Q: What does r²SCAN give for Ba2Ru3O8 [C2/m]?
A: The V/N is 15.0 Å^3/atom.

Q: What does HSE06 give for zinc-blende gallium phosphide?
A: The theoretical band gap Eg is 2.26 eV.
When it is measured, the band gap is 2.25 eV (p-type).

Task: estimate the r2SCAN0 result for BaY2F8 (BYF) [C2/m].
Answer: theoretical minimum direct energy gap 10.87 eV, ρ 5.10 g/cm3 and decomposition energy (negative if stable) -6 meV per atom
As measured, it has a density of 5.08 g/cm³.

Task: estimate the r²SCAN result for Sr2La2O5 [C2/m].
Answer: mass of H₂O taken up from ice in the first step relative to the material's initial mass 6.8 %

Q: What does Slack's formula on r2SCAN's elastic constants give for Cd2BeO3 [Cmc21]?
A: The κL (Slack, 300 K) is 2.13 W/(m·K).

Task: estimate the r²SCAN result for TaPtSi [Pnma].
Answer: ρ 14.84 g/cm3, decomposition energy (negative if stable) -33 meV per atom, atomisation energy per atom 6.82 eV per atom and density of states at the Fermi energy 0.49 per eV per atom

Q: What does r²SCAN give for Ho3P2S [Immm]?
A: The enthalpy of formation is -2.08 eV per atom.

Q: What does r²SCAN give for a HfMoN2(10-12) slab [P63/mmc]?
A: The γ_surf is 0.58 J/m^2.